{"compound": "intermetallic BaIr", "space_group": "R-3m, rhombohedral", "system": "P = 6 GPa", "method": "r²SCAN", "mean carrier speed at the Fermi energy [10⁵ m/s]": 2.776, "largest single-site spin moment (m_max) [Bohr magnetons]": 0.000}
{"compound": "intermetallic Nb5Al", "space_group": "Cmmm, orthorhombic", "method": "optB88-vdW", "density of states within about 0.2 eV of the Fermi energy [states/eV per atom]": 0.910}
{"compound": "intermetallic TaW3Mo4", "space_group": "Pmmm, orthorhombic", "method": "r²SCAN+SOC", "volume per atom [Å^3/atom]": 16.0}
{"compound": "Zn7S3Te4", "space_group": "Imm2, orthorhombic", "method": "PBEsol", "remark": "without LO-TO splitting", "highest-frequency Γ mode without LO–TO splitting [1/cm]": 322}
{"compound": "intermetallic Ca2PdCu", "space_group": "Fm-3m, cubic", "method": "PBEsol", "density of states within about 0.2 eV of the Fermi energy [states/eV per atom]": 0.479, "mean carrier speed at the Fermi energy [10⁵ m/s]": 6.531, "Voigt–Reuss–Hill shear modulus [GPa]": 25.03, "Young's modulus E in the Hill approximation [GPa]": 64.81, "elastic stiffness constant C11 [GPa]": 80.76, "elastic stiffness constant C12 [GPa]": 38.60}
{"compound": "LuScAs2O8", "space_group": "I-4m2", "method": "r²SCAN+SOC", "volume per atom [Å^3/atom]": 12.1}
{"compound": "TaPt2SSe5", "space_group": "P3m1, trigonal", "method": "rVV10", "computed bandgap energy [eV]": 0.00}
{"compound": "HfZrS4", "space_group": "P-3m1", "method": "rev-vdW-DF2", "formation energy per atom [eV atom⁻¹]": -1.73}
{"compound": "copper palladium phosphide (CuPdP)", "space_group": "P4/nmm, tetragonal", "method": "r²SCAN+rVV10", "density of states within about 0.2 eV of the Fermi energy [states/eV per atom]": 0.523}
{"compound": "intermetallic Ag2CoAl3", "space_group": "P4/mmm, tetragonal", "method": "PBEsol", "bulk modulus B0 [GPa]": 129}
{"compound": "intermetallic Hf8Rh2AgAu", "space_group": "I4/mmm, tetragonal", "system": "(110)-plane biaxial strain: -3%, cell clamped out of plane", "method": "r²SCAN", "lowest optical phonon frequency at Γ (imaginary shown as negative) [1/cm]": 62.75}
{"compound": "TiRuZnSn", "space_group": "I-4m2", "method": "LDA", "formation energy per atom [eV atom⁻¹]": -0.27}
{"compound": "CuAgIn2Se2Te2", "space_group": "P1, triclinic", "system": "under +1.5% shear between [010] and [100]", "method": "r²SCAN", "strain-induced change in total energy [meV/atom]": 0.506, "shear stress component [GPa]": 0.375}
{"compound": "BaCdOSe", "space_group": "P63mc, hexagonal", "system": "(0001)-plane biaxial strain: +1.5%, cell clamped out of plane", "method": "PBEsol", "static εr": 12.6}
{"compound": "vanadium lead chloride (VPb2Cl6)", "space_group": "C2/m, monoclinic", "method": "r²SCAN", "directional harmonic mean hole mass ⟨1/mh*⟩⁻¹ [m₀]": 2.320, "largest single-site spin moment (m_max) [Bohr magnetons]": 2.639}
{"compound": "potassium dysprosium telluride (KDyTe2)", "space_group": "R-3m, rhombohedral", "method": "r²SCAN", "formation energy per atom [eV atom⁻¹]": -1.61}
{"compound": "In3GaAs3Sb", "space_group": "R3m, rhombohedral", "method": "PBEsol", "lowest optical phonon frequency at Γ (imaginary shown as negative) [1/cm]": 33.12, "κl,avg (300 K) [W/mK]": 16.02, "κL perpendicular to c at 300 K [W/mK]": 17.06, "c-axis component of the lattice thermal conductivity tensor at 300 K [W/mK]": 13.94, "isotropic average of the lattice thermal conductivity tensor at 300 K in the absence of isotopic disorder [W/mK]": 16.09}
{"compound": "ordered Al1.5In0.5S3", "space_group": "R3, rhombohedral", "method": "r²SCAN", "density [g/cm³]": 3.500, "nearest-neighbor distance averaged over all atoms [angstrom]": 2.403, "a [angstrom]": 6.181, "cell parameter along the c axis [angstrom]": 16.70, "Al-site bond length averaged over the 6 nearest neighbours [angstrom]": 2.431}
{"compound": "intermetallic ScHf3Nb2", "space_group": "P-62m, hexagonal", "method": "MACE-MPA-0 (machine-learned potential)", "volume per atom [Å^3/atom]": 20.9}
{"compound": "Ta4CoP", "space_group": "I422", "method": "PBEsol", "bulk modulus B0 [GPa]": 249}
{"compound": "titanium telluride (TiTe3)", "space_group": "P21/m, monoclinic", "method": "r²SCAN+SOC", "density of states within about 0.4 eV of the Fermi energy [states/eV per atom]": 0.336}
{"compound": "Ag2CdPbS4", "space_group": "I-42m", "method": "LDA", "remark": "without LO-TO splitting", "highest-frequency Γ mode without LO–TO splitting [1/cm]": 293}
{"compound": "BaAl2SiSe6", "space_group": "P1", "system": "+1.2% biaxial strain in the (010) plane", "method": "r²SCAN", "remark": "without LO-TO splitting", "highest-frequency Γ mode without LO–TO splitting [1/cm]": 437}
{"compound": "In3GaP3As", "space_group": "R3m, rhombohedral", "method": "SOGGA", "volume per atom [Å^3/atom]": 24.5}
{"compound": "BeO2", "space_group": "Pa-3", "method": "r²SCAN", "a [angstrom]": 4.276, "density [g/cm³]": 3.485, "nearest-neighbor distance averaged over all atoms [angstrom]": 1.577, "shortest Be nearest-neighbour distance [angstrom]": 1.817, "first-shell Be bond distance (max.) [angstrom]": 1.817}
{"compound": "Cd4Cu4S7Se", "space_group": "P3m1, trigonal", "method": "HSE06", "computed bandgap energy [eV]": 0.00}
{"compound": "CdZn4Se2Te3", "space_group": "R3m, rhombohedral", "system": "+2% strain along [1-100], no Poisson relaxation", "method": "HISS+SOC", "computed Eg^dir [eV]": 1.149, "strain-induced change in total energy [meV/atom]": 2.957, "uniaxial stress (+ tensile, − compressive) [GPa]": 1.706}
{"compound": "intermetallic NbLiCu4", "space_group": "F-43m, cubic", "system": "fixed NbPdCu4 cell", "method": "r²SCAN", "electron-phonon interaction constant lambda": 0.577, "300 K electron mean free path [nm]": 2.917}
{"compound": "Mg5STe4", "space_group": "R3m", "method": "MACE-MPA-0 (machine-learned potential)", "volume per atom [Å^3/atom]": 32.0}
{"compound": "In4BP4Sb", "space_group": "R3m, rhombohedral", "system": "P = 3 GPa", "method": "LAK", "remark": "doubtful", "density of states within about 0.2 eV of the Fermi energy [states/eV per atom]": 0.065}
{"compound": "Zn4SeTe3", "space_group": "Amm2", "method": "PBEsol", "bulk modulus B0 [GPa]": 53}
{"compound": "VNi6In", "space_group": "P4/mmm", "method": "r²SCAN", "remark": "doubtful", "300 K lattice-scattering resistivity in the basal plane [μΩ cm]": 16.40, "c-axis electron-phonon resistivity at 300 K [μΩ cm]": 15.85, "electron-phonon interaction constant lambda": 0.051, "300 K electron mean free path [nm]": 32.61}